wolframite-type magnesium molybdate in P2/c, Ag substitutional on Mo, 1 in 4 by r2SCAN → total magnetization of the cell 1 Bohr magnetons, largest single-site spin moment (m_max) 0.413 Bohr magnetons
vanadium(III) chloride in P-31m, neutral interstitial Cu, 24-atom cell by LDA → total magnetization of the cell 13 Bohr magnetons, largest single-site spin moment (m_max) 2.086 Bohr magnetons